PBEsol ΔSCF on r²SCAN+rVV10 geometries gives an N atom (in ClH7HfN3Si; bonded to 2 H, Si and Hf) of the adsorbed product of the step Hf-N-H* + SiH2Cl2 → Hf-N-SiH2Cl* + HCl (earlier: HfCl4 binds at N-H and loses Cl as HCl, then NH3 replaces the grafted group's Cl with NH2, releasing HCl (three times)) on β-Si3N4(0001) surface with 6.0 NH2 and 6.0 NH groups per nm² (coverage 0.67 per nm²) (remark: its lab check passed, but had no case like this; the product may have lower forms) a N 1s binding energy (referenced to the vacuum level of the adsorbate-free surface, calibrated to one measured line) of 402.04 eV and a N 1s binding energy shift relative to the substrate peak of 1.49 eV.

HSE06 ΔSCF on r²SCAN+rVV10 geometries gives an N atom (in C6H17HfN2O2; bonded to 2 C and Hf; one of 2 alike) of the adsorbed product of the step O-Hf(NEtMe)3* + H2O2 → O-Hf(NEtMe)2(OOH)* + HNEtMe (earlier: Hf(NEtMe)4 binds at O-H and loses NEtMe as HNEtMe) on (101) face of alpha-cristobalite SiO2 carrying 4.9 hydroxyls per square nanometre as single silanols (coverage 0.61 per nm²) (remark: its lab check passed, but had no case like this; the product may have lower forms) a N 1s binding energy (referenced to the vacuum level of the adsorbate-free surface, calibrated to one measured line) of 402.89 eV.

RPBE ΔSCF on r²SCAN+rVV10 geometries predicts that an N atom (in C4H13AlN; bonded to 3 C and Al) of reacted AlH3(NEtMe2) (split into C4H13AlN (on Cu) and H (on Cu)) on bare Cu(111) slab (coverage 1.14 per nm²) (remark: its lab check passed, but had no case like this; other products may be lower; the hole is probably overscreened in this small cell) has a N 1s core-level binding energy (CLBE, Fermi-level reference, aligned to one measured peak) of 401.25 eV.

HSE06 ΔSCF on r²SCAN+rVV10 geometries gives an N atom (in C2H6N; bonded to 2 C, and to Si of the surface) of reacted Sn(NMe2)4 (split into C6H18N3Sn (on Si) and C2H6N (on Si)) on Si(100)-(2×1) with the dangling bond of every dimer atom saturated by one H (coverage 0.85 per nm²) (remark: its lab check passed, but had no case like this; other products may be lower) a N 1s binding energy (referenced to the vacuum level of the adsorbate-free surface, calibrated to one measured line) of 402.79 eV.

PBEsol ΔSCF on r²SCAN+rVV10 geometries predicts that an N atom (in C8H24N4Ta; bonded to 2 C and Ta, and to Mo of the surface; N-C 1.45 to 1.47 Å, N-Ta 2.35 Å, N-surface Mo 2.19 Å) of reacted Ta(NMe2)5 (split into C8H24N4Ta (on Mo) and C2H6N (on Mo)) on bare Mo(110) slab (coverage 0.89 per nm²) (remark: its lab check passed, but had no case like this; other products may be lower) has a N 1s core-level binding energy (CLBE, Fermi-level reference, aligned to one measured peak) of 398.78 eV.

r²SCAN ΔSCF on r²SCAN+rVV10 geometries predicts that an N atom (bonded to 2 C and Si, and to Hf of the surface) of intact adsorbed trimethyl(pyrrolidino)silane on hydroxylated (-111) face of monoclinic-phase HfO2 bearing 2.3 terminal and 2.3 bridging OH groups per square nanometer (coverage 0.76 per nm²) (remark: its lab check passed, but had no case like this) has a N 1s binding energy (referenced to the vacuum level of the adsorbate-free surface, calibrated to one measured line) of 403.92 eV.

r²SCAN ΔSCF on r²SCAN+rVV10 geometries predicts that a surface N atom (bonded to 6 Zr; 2.3 Å below the surface's top heavy atom; one of 13 alike) of bare ZrN(100) (remark: its lab check passed, but had no case like this) has a N 1s core-level binding energy (CLBE, Fermi-level reference, aligned to one measured peak) of 397.50 eV, a N 1s binding energy shift relative to the substrate peak of 0.20 eV, an initial-state component of the N 1s binding energy shift with respect to the substrate line of 0.22 eV and a N 1s core-level shift from the substrate line (final-state part only) of -0.02 eV.

HSE06 ΔSCF on r²SCAN+rVV10 geometries gives a surface N atom (bonded to 3 Al, and to Al of the adsorbate; 1.7 Å below the adsorbate-free surface's top heavy atom) beside the adsorbed product of the step N-AlMe(OiPr)* + NH3 → N-Al(NH2)(OiPr)* + CH4 (earlier: AlMe2(OiPr) monomer binds at N-H and loses Me as CH4) on AlN(10-10) fully covered with Al-NH2 and N-H groups (one NH2 per top Al, one H per top N) (coverage 1.08 per nm²) (remark: its lab check passed, but had no case like this; the product may have lower forms) a N 1s binding energy (referenced to the vacuum level of the adsorbate-free surface, calibrated to one measured line) of 401.06 eV and a N 1s binding energy shift relative to the substrate peak of 0.12 eV.

r²SCAN ΔSCF on r²SCAN+rVV10 geometries gives an N atom (bonded to 2 C and Si, and to Ga of the surface; one of 2 alike) of intact adsorbed SiH(NMe2)3 on bare amorphous InGaZnO4 (coverage 0.86 per nm²) (remark: its lab check passed, but had no case like this; one small patch, and a learned potential made the glass; at best metastable, as a reacted form is lower; a bond of the surface opens) a N 1s binding energy (referenced to the vacuum level of the adsorbate-free surface, calibrated to one measured line) of 405.04 eV.

r²SCAN ΔSCF on r²SCAN+rVV10 geometries gives an N atom (bonded to H, C and N, and to Ru of the surface) of intact adsorbed benzotriazole on bare Ru(0001) (coverage 0.99 per nm²) (remark: its lab check passed, but had no case like this) a N 1s core-level binding energy (CLBE, Fermi-level reference, aligned to one measured peak) of 400.38 eV.

RPBE ΔSCF on r²SCAN+rVV10 geometries gives an N atom (in C8H23N4Zr; bonded to 2 C and Zr, and to 2 W of the surface) of reacted Zr(NMe2)4 (split into C8H23N4Zr (on W) and H (on W)) on bare W(110) (coverage 0.88 per nm²) (remark: its lab check passed, but had no case like this; other products may be lower) a N 1s core-level binding energy (CLBE, Fermi-level reference, aligned to one measured peak) of 399.10 eV.

PBEsol ΔSCF on r²SCAN+rVV10 geometries gives an N atom (in C8H25HfN4; bonded to 2 C and Hf; accepting an H bond from O; one of 2 alike) of reacted Hf(NMe2)4 (turned into C8H25HfN4 (with H from the slab, on O)) on OH-covered 4H-SiC (0001) face (one OH per topmost silicon atom) (coverage 1.02 per nm²) (remark: its lab check passed, but had no case like this; an idealized termination; other products may be lower) a N 1s binding energy (referenced to the vacuum level of the adsorbate-free surface, calibrated to one measured line) of 402.94 eV.